{"compound": "ZnGeN2", "space_group": "P-6m2, No. 187", "method": "DFT (LDA)", "formation energy from the elements [eV atom⁻¹]": 0.45}
{"compound": "TaNbO5", "space_group": "Pmm2", "system": "-3% uniaxial strain along [001]", "method": "PET-OMAD-S (machine-learned potential)", "remark": "doubtful", "strain energy per atom [meV per atom]": 15.25, "uniaxial tensile stress (negative in compression) [GPa]": -13.03}
{"compound": "GaInSeTe", "space_group": "P3m1, No. 156", "system": "+2.25% shear, axes [0001] and [11-20]", "method": "PBE+D3(BJ)", "strain energy per atom [meV per atom]": 0.463, "shear component of the stress tensor [GPa]": 0.220}
{"compound": "LaOH", "space_group": "Fddd, No. 70", "method": "DFT-HSE06", "calculated lowest direct bandgap [eV]": 3.374}
{"compound": "In2GaAs2Sb", "space_group": "P-3m1", "system": "-2.4% biaxial strain in the (0001) plane", "method": "MACE-MPA-0 (machine-learned potential)", "remark": "without LO-TO splitting", "top zone-centre optical mode [cm⁻¹]": 133}
{"compound": "Y3Si6N11", "space_group": "P4bm, No. 100", "system": "under biaxial strain of -2.25% in the (110) plane", "method": "DFT-PBEsol", "calculated band-gap energy [eV]": 2.95}
{"compound": "Ag-Cu-Co-Al compound AgCuCoAl", "space_group": "F-43m, No. 216", "system": "at 10 gigapascals", "method": "DFT-PBEsol", "cell volume per atom [Å^3/atom]": 12.2}
{"compound": "Sn3GeO4", "space_group": "Cm, No. 8", "system": "at 4 gigapascals", "method": "rev-vdW-DF2", "hole conductivity effective mass (directional harmonic mean) [m_e]": 1.003}
{"compound": "PbGeC2", "space_group": "P-4m2, No. 115", "system": "using the PbSiC2 cell parameters", "method": "DFT-PBEsol", "nearest-neighbor distance averaged over all atoms [angstrom]": 2.026, "mean Ge-site bond distance (CN = 4) [angstrom]": 1.973}
{"compound": "CaPbHfTiO6", "space_group": "Pm", "system": "at 6 GPa", "method": "DFT-PBEsol", "remark": "doubtful: the cells may differ in a second way, such as a distortion that only some of them made, so their differences needn't come from the stated change", "cell volume per atom [Å^3/atom]": 12.3}
{"compound": "BaCrSb2 (barium chromium antimonide)", "space_group": "I4/mmm, No. 139", "system": "at 2 gigapascals", "method": "DFT-PBE", "length of lattice vector a [angstrom]": 4.338, "unit-cell edge length c [angstrom]": 24.59, "ρ_calc [g/cc]": 6.215, "nearest-neighbor distance averaged over all atoms [angstrom]": 3.000, "minimum first-shell coordination distance d_min of Sb [angstrom]": 2.724, "maximum first-shell bond length around antimony [angstrom]": 3.067}
{"compound": "In2PSb", "space_group": "P3m1", "system": "P3m1 order with 38% unlike pairs", "method": "PET-OMat-S (machine-learned potential)", "G_VRH [GPa]": 19.81, "Young's modulus (Voigt–Reuss–Hill average) [GPa]": 51.61, "elastic constant C11 [GPa]": 71.24, "elastic constant C12 [GPa]": 33.27, "elastic constant C13 [GPa]": 23.35, "elastic constant C33 [GPa]": 90.41}